Calculations on an O atom (bonded to 1 In, 1 Ga and 1 Zn; 3.18 Å from the defect) at an O vacancy holding one H (charge +1; as H on metal; the missing O was bonded to 2 Ga and 1 Zn; nearest metals Ga at 1.8 Å, Ga at 2.1 Å, Zn at 2.7 Å, In at 3.6 Å and In at 3.9 Å) in low-density amorphous InGaZnO<sub>4</sub> (5.24 g/cm³) with r²SCAN (remark: not checked against measurements; a learned potential made the glass; without the cell's charged background, about 0.2 eV higher per unit of positive charge; with the core hole its sign may differ) yield an initial-state contribution to the O 1s binding energy shift from the average over O atoms in the defect-free film of 0.55 eV and an initial-state O 1s core-level binding energy shift relative to the same atom in the defect-free structure of 0.30 eV.

Calculations on an O atom (bonded to 1 In and 3 Zn; 3.15 Å from the defect) at an O vacancy (charge +2; the missing O was bonded to 1 In and 3 Zn; nearest metals In at 2.3 Å, Zn at 2.4 Å, Zn at 2.5 Å, Zn at 2.7 Å and Zn at 3.3 Å) in amorphous oxide of In and Zn in the atomic ratio 1:2 with r²SCAN (remark: not checked against measurements; a learned potential made the glass; without the cell's charged background, about 0.2 eV higher per unit of positive charge; with the core hole its sign may differ) yield an initial-state contribution to the O 1s binding energy shift from the average over O atoms in the defect-free film of 0.55 eV and an initial-state O 1s core-level binding energy shift relative to the same atom in the defect-free structure of 0.00 eV.

Calculations on an O atom (neighbours Zn at 1.83 Å (which has 4 O), Zn at 1.91 Å (4 O), Zn at 1.92 Å (4 O)) in amorphous oxide with a metal composition of In:Ga:Zn = 1:1:2 (defect-free quenched configuration #1) with r²SCAN (remark: not checked against measurements; a learned potential made the glass) yield an initial-state contribution to the O 1s binding energy shift from the average over O atoms in the defect-free film of -0.69 eV.

With r²SCAN, we obtain for an O atom (bonded to 4 In; 3.66 Å from the defect) at interstitial H (charge +1; as a hydroxyl; nearest metals Ga at 2.4 Å, In at 2.5 Å, Ga at 2.7 Å, Ga at 2.8 Å and In at 3.2 Å) in amorphous oxide with a metal composition of In:Ga:Zn = 2:2:1 (remark: not checked against measurements; a learned potential made the glass; without the cell's charged background, about 0.2 eV higher per unit of positive charge; with the core hole its sign may differ) an initial-state contribution to the O 1s binding energy shift from the average over O atoms in the defect-free film of -0.07 eV and an initial-state O 1s core-level binding energy shift relative to the same atom in the defect-free structure of 0.18 eV.

With r²SCAN, we obtain for an O atom (bonded to 2 In and 1 Zn; 2.97 Å from the defect) at an O vacancy holding one H (charge +1; as H on metal; the missing O was bonded to 2 In and 2 Zn; nearest metals Zn at 1.8 Å, Zn at 1.9 Å, In at 2.0 Å, In at 2.6 Å and In at 3.7 Å) in amorphous oxide with a metal composition of In:Ga:Zn = 4:2:3 (remark: not checked against measurements; a learned potential made the glass; without the cell's charged background, about 0.2 eV higher per unit of positive charge; with the core hole its sign may differ) an initial-state contribution to the O 1s binding energy shift from the average over O atoms in the defect-free film of -0.29 eV and an initial-state O 1s core-level binding energy shift relative to the same atom in the defect-free structure of 0.08 eV.

Calculations on an O atom (bonded to 1 In and 3 Zn; 3.59 Å from the defect) at interstitial H (charge -1; as a hydroxyl; nearest metals Ga at 2.4 Å, Ga at 2.5 Å, In at 2.6 Å, Zn at 3.0 Å and In at 3.1 Å) in amorphous oxide with a metal composition of In:Ga:Zn = 5:1:3 with r²SCAN (remark: not checked against measurements; a learned potential made the glass; it may ionize in a larger cell; metals trap two of the electrons, and in HSE06 such forms are almost never as stable as charge +1; includes a lasting rearrangement of the glass; without the cell's charged background, about 0.2 eV higher per unit of positive charge; with the core hole its sign may differ) yield an initial-state contribution to the O 1s binding energy shift from the average over O atoms in the defect-free film of 0.54 eV and an initial-state O 1s core-level binding energy shift relative to the same atom in the defect-free structure of 0.01 eV.

With r²SCAN, we obtain for an O atom (neighbours Ga at 1.85 Å (which has 4 O), Ga at 1.91 Å (4 O), In at 2.29 Å (5 O); 1.82 Å from the defect) at an O vacancy (charge +2; the missing O was bonded to 1 In, 2 Ga and 1 Zn; nearest metals Ga at 1.9 Å, Ga at 2.2 Å, Zn at 2.3 Å, In at 2.7 Å and Ga at 3.0 Å) in amorphous oxide with a metal composition of In:Ga:Zn = 2:3:1 (remark: not checked against measurements; a learned potential made the glass; without the cell's charged background, about 0.2 eV higher per unit of positive charge; with the core hole its sign may differ) an initial-state contribution to the O 1s binding energy shift from the average over O atoms in the defect-free film of 0.85 eV and an initial-state O 1s core-level binding energy shift relative to the same atom in the defect-free structure of 1.11 eV.

Calculations on an O atom (bonded to 3 Ga; 3.01 Å from the defect) at an O vacancy (charge +2; the missing O was bonded to 1 Ga and 2 Zn; nearest metals Zn at 2.4 Å, Zn at 2.6 Å, Ga at 2.8 Å, Ga at 3.4 Å and Ga at 3.4 Å) in amorphous oxide with a metal composition of In:Ga:Zn = 1:3:2 with r²SCAN (remark: not checked against measurements; a learned potential made the glass; without the cell's charged background, about 0.2 eV higher per unit of positive charge; with the core hole its sign may differ) yield an initial-state contribution to the O 1s binding energy shift from the average over O atoms in the defect-free film of 0.74 eV and an initial-state O 1s core-level binding energy shift relative to the same atom in the defect-free structure of 0.16 eV.

Calculations on an O atom (bonded to 1 In and 3 Zn; 3.42 Å from the defect) at interstitial H (charge +1; as a hydroxyl; nearest metals Zn at 2.4 Å, Zn at 2.4 Å, Zn at 2.5 Å, Zn at 2.9 Å and Zn at 2.9 Å) in amorphous oxide of In and Zn in the atomic ratio 1:3 with r²SCAN (remark: not checked against measurements; a learned potential made the glass; without the cell's charged background, about 0.2 eV higher per unit of positive charge; with the core hole its sign may differ) yield an initial-state contribution to the O 1s binding energy shift from the average over O atoms in the defect-free film of 0.56 eV and an initial-state O 1s core-level binding energy shift relative to the same atom in the defect-free structure of 0.10 eV.

With r²SCAN, we obtain for an O atom (bonded to 4 In; 3.67 Å from the defect) at an O vacancy (charge +2; the missing O was bonded to 3 In and 1 Ga; nearest metals In at 2.2 Å, Ga at 2.3 Å, In at 2.3 Å, In at 2.8 Å and Ga at 3.1 Å) in amorphous oxide of In and Ga in the atomic ratio 3:1 (remark: not checked against measurements; a learned potential made the glass; without the cell's charged background, about 0.2 eV higher per unit of positive charge; with the core hole its sign may differ) an initial-state contribution to the O 1s binding energy shift from the average over O atoms in the defect-free film of -0.19 eV and an initial-state O 1s core-level binding energy shift relative to the same atom in the defect-free structure of 0.04 eV.

With r²SCAN, we obtain for an O atom (bonded to 1 In and 2 Ga; 3.20 Å from the defect) at an O vacancy holding two H (charge +2; as one H on metal and a hydroxyl; the missing O was bonded to 3 In and 1 Ga; nearest metals Ga at 1.7 Å, In at 2.3 Å, In at 2.6 Å, In at 2.9 Å and In at 3.3 Å) in amorphous oxide with a metal composition of In:Ga:Zn = 3:1:1 (remark: not checked against measurements; a learned potential made the glass; without the cell's charged background, about 0.2 eV higher per unit of positive charge; with the core hole its sign may differ) an initial-state contribution to the O 1s binding energy shift from the average over O atoms in the defect-free film of 0.19 eV and an initial-state O 1s core-level binding energy shift relative to the same atom in the defect-free structure of 0.00 eV.

Calculations on an O atom (bonded to 4 In and 1 Zn; 3.77 Å from the defect) at interstitial H (charge +1; as a hydroxyl; nearest metals In at 2.7 Å, Ga at 2.7 Å, In at 2.7 Å, In at 2.8 Å and In at 2.9 Å) in amorphous oxide with a metal composition of In:Ga:Zn = 4:1:1 with r²SCAN (remark: not checked against measurements; a learned potential made the glass; without the cell's charged background, about 0.2 eV higher per unit of positive charge; with the core hole its sign may differ) yield an initial-state contribution to the O 1s binding energy shift from the average over O atoms in the defect-free film of 0.12 eV and an initial-state O 1s core-level binding energy shift relative to the same atom in the defect-free structure of 0.10 eV.

Calculations on an O atom (bonded to 1 In, 1 Ga and 2 Zn; 2.95 Å from the defect) at an O vacancy holding one H (charge -1; as H on metal; the missing O was bonded to 1 Ga and 2 Zn; nearest metals Zn at 1.6 Å, Ga at 1.6 Å, Zn at 2.2 Å, Zn at 2.6 Å and In at 3.3 Å) in amorphous oxide with a metal composition of In:Ga:Zn = 2:1:1 with r²SCAN (remark: not checked against measurements; a learned potential made the glass; the structure isn't a minimum in HSE06; it may ionize in a larger cell; metals trap two of the electrons, and in HSE06 such forms are almost never as stable as charge +1; without the cell's charged background, about 0.2 eV higher per unit of positive charge; with the core hole its sign may differ) yield an initial-state contribution to the O 1s binding energy shift from the average over O atoms in the defect-free film of 0.37 eV and an initial-state O 1s core-level binding energy shift relative to the same atom in the defect-free structure of 0.03 eV.

With r²SCAN, we obtain for an O atom (bonded to 3 In and 1 Ga; 2.94 Å from the defect) at interstitial H (charge -1; as a hydroxyl; nearest metals Ga at 2.4 Å, Ga at 2.5 Å, In at 2.7 Å, In at 2.7 Å and Ga at 2.7 Å) in amorphous oxide of In and Ga in the atomic ratio 1:1 (remark: not checked against measurements; a learned potential made the glass; metals trap two of the electrons, and in HSE06 such forms are almost never as stable as charge +1; includes a lasting rearrangement of the glass; without the cell's charged background, about 0.2 eV higher per unit of positive charge; with the core hole its sign may differ) an initial-state contribution to the O 1s binding energy shift from the average over O atoms in the defect-free film of -0.12 eV and an initial-state O 1s core-level binding energy shift relative to the same atom in the defect-free structure of -0.17 eV.

Calculations on an O atom (bonded to 3 In; to 3 In and 1 Zn without the defect; 1.62 Å from the defect) at an O vacancy (charge +2; the missing O was bonded to 3 In; nearest metals In at 2.3 Å, In at 2.3 Å, In at 2.5 Å, In at 3.1 Å and In at 3.2 Å) in amorphous In-Ga-Zn oxide (In:Ga:Zn = 10:1:1) with r²SCAN (remark: not checked against measurements; a learned potential made the glass; without the cell's charged background, about 0.2 eV higher per unit of positive charge; with the core hole its sign may differ) yield an initial-state contribution to the O 1s binding energy shift from the average over O atoms in the defect-free film of -0.04 eV and an initial-state O 1s core-level binding energy shift relative to the same atom in the defect-free structure of -0.30 eV.

With r²SCAN, we obtain for an O atom (bonded to 3 Ga and 1 Zn; 2.79 Å from the defect) at interstitial H (charge +1; as a hydroxyl; nearest metals Ga at 2.3 Å, Zn at 2.5 Å, Ga at 2.5 Å, Ga at 2.5 Å and Zn at 2.8 Å) in amorphous oxide with a metal composition of In:Ga:Zn = 1:4:1 (remark: not checked against measurements; a learned potential made the glass; without the cell's charged background, about 0.2 eV higher per unit of positive charge; with the core hole its sign may differ) an initial-state contribution to the O 1s binding energy shift from the average over O atoms in the defect-free film of 1.40 eV and an initial-state O 1s core-level binding energy shift relative to the same atom in the defect-free structure of 0.11 eV.

With r²SCAN, we obtain for an O atom (bonded to 1 In, 1 Ga and 1 Zn; 3.27 Å from the defect) at interstitial H (charge -1; as a hydroxyl; nearest metals Zn at 2.5 Å, Ga at 2.5 Å, In at 2.7 Å, In at 2.8 Å and Ga at 3.0 Å) in amorphous oxide with a metal composition of In:Ga:Zn = 3:2:1 (remark: not checked against measurements; a learned potential made the glass; metals trap two of the electrons, and in HSE06 such forms are almost never as stable as charge +1; without the cell's charged background, about 0.2 eV higher per unit of positive charge; with the core hole its sign may differ) an initial-state contribution to the O 1s binding energy shift from the average over O atoms in the defect-free film of -0.44 eV and an initial-state O 1s core-level binding energy shift relative to the same atom in the defect-free structure of -0.49 eV.

With r²SCAN, we obtain for an O atom (bonded to 2 In and 1 Ga; 2.46 Å from the defect) at an O vacancy holding two H (charge 0; as two H on metals; the missing O was bonded to 3 In and 1 Ga; nearest metals Ga at 1.9 Å, In at 2.2 Å, In at 2.3 Å, In at 2.5 Å and In at 3.4 Å) in amorphous oxide of In and Ga in the atomic ratio 2:1 (remark: not checked against measurements; a learned potential made the glass; with the core hole its sign may differ) an initial-state contribution to the O 1s binding energy shift from the average over O atoms in the defect-free film of -0.22 eV and an initial-state O 1s core-level binding energy shift relative to the same atom in the defect-free structure of 0.03 eV.

With r²SCAN, we obtain for an O atom (bonded to 1 Ga and 3 Zn; to 1 Ga and 2 Zn without the defect; 3.21 Å from the defect) at interstitial H (charge -1; as a hydroxyl; nearest metals Ga at 2.3 Å, Zn at 2.3 Å, Zn at 2.4 Å, Zn at 2.6 Å and Zn at 2.7 Å) in amorphous Ga-Zn oxide (Ga:Zn = 1:2) (remark: not checked against measurements; a learned potential made the glass; metals trap two of the electrons, and in HSE06 such forms are almost never as stable as charge +1; includes a lasting rearrangement of the glass; without the cell's charged background, about 0.2 eV higher per unit of positive charge; with the core hole its sign may differ) an initial-state contribution to the O 1s binding energy shift from the average over O atoms in the defect-free film of -0.26 eV and an initial-state O 1s core-level binding energy shift relative to the same atom in the defect-free structure of 0.43 eV.

With r²SCAN, we obtain for an O atom (bonded to 3 In; 2.80 Å from the defect) at an O vacancy holding one H (charge -1; as H on metal; the missing O was bonded to 2 In and 2 Zn; nearest metals Zn at 1.8 Å, In at 2.0 Å, Zn at 2.3 Å, In at 2.7 Å and In at 3.7 Å) in amorphous oxide with a metal composition of In:Ga:Zn = 5:1:6 (remark: not checked against measurements; a learned potential made the glass; it may ionize in a larger cell; metals trap two of the electrons, and in HSE06 such forms are almost never as stable as charge +1; without the cell's charged background, about 0.2 eV higher per unit of positive charge; with the core hole its sign may differ) an initial-state contribution to the O 1s binding energy shift from the average over O atoms in the defect-free film of -0.33 eV and an initial-state O 1s core-level binding energy shift relative to the same atom in the defect-free structure of -0.31 eV.

Calculations on an O atom (bonded to 2 Ga and 1 Zn; 2.85 Å from the defect) (the lower in shift of 2 such) at an O vacancy holding two H (charge 0; as two H on metals; the missing O was bonded to 3 Ga; nearest metals Ga at 1.6 Å, Ga at 2.2 Å, Ga at 3.1 Å, Zn at 3.2 Å and Ga at 3.3 Å) in amorphous oxide of Ga and Zn in the atomic ratio 2:1 with r²SCAN (remark: not checked against measurements; a learned potential made the glass; with the core hole its sign may differ) yield an initial-state contribution to the O 1s binding energy shift from the average over O atoms in the defect-free film of -0.01 eV and an initial-state O 1s core-level binding energy shift relative to the same atom in the defect-free structure of -0.01 eV.

With r²SCAN, we obtain for an O atom (bonded to 3 Ga; 3.32 Å from the defect) at interstitial H (charge -1; as a hydroxyl; nearest metals Ga at 2.4 Å, Ga at 2.7 Å, Ga at 3.6 Å, Ga at 3.7 Å and Ga at 3.7 Å) in a-Ga<sub>2</sub>O<sub>3</sub> (remark: not checked against measurements; a learned potential made the glass; metals trap two of the electrons, and in HSE06 such forms are almost never as stable as charge +1; without the cell's charged background, about 0.2 eV higher per unit of positive charge; with the core hole its sign may differ) an initial-state contribution to the O 1s binding energy shift from the average over O atoms in the defect-free film of -0.17 eV and an initial-state O 1s core-level binding energy shift relative to the same atom in the defect-free structure of -0.13 eV.

Calculations on an O atom (bonded to 2 In and 1 Zn; 3.16 Å from the defect) at an O vacancy holding one H (charge +1; as H on metal; the missing O was bonded to 3 In and 1 Zn; nearest metals Zn at 1.8 Å, In at 2.2 Å, In at 2.4 Å, In at 2.6 Å and In at 3.2 Å) in amorphous In-Ga-Zn oxide (In:Ga:Zn = 2:1:2) with r²SCAN (remark: not checked against measurements; a learned potential made the glass; without the cell's charged background, about 0.2 eV higher per unit of positive charge; with the core hole its sign may differ) yield an initial-state contribution to the O 1s binding energy shift from the average over O atoms in the defect-free film of -0.48 eV and an initial-state O 1s core-level binding energy shift relative to the same atom in the defect-free structure of 0.01 eV.

Calculations on an O atom (bonded to 1 In and 2 Zn; 2.85 Å from the defect) at interstitial H (charge -1; as H on metal; nearest metals In at 1.9 Å, In at 2.3 Å, Zn at 2.6 Å, Zn at 2.9 Å and In at 3.2 Å) in amorphous oxide of In and Zn in the atomic ratio 5:1 with r²SCAN (remark: not checked against measurements; a learned potential made the glass; usually not the lowest form at this charge; without the cell's charged background, about 0.2 eV higher per unit of positive charge; with the core hole its sign may differ) yield an initial-state contribution to the O 1s binding energy shift from the average over O atoms in the defect-free film of -0.61 eV and an initial-state O 1s core-level binding energy shift relative to the same atom in the defect-free structure of -0.07 eV.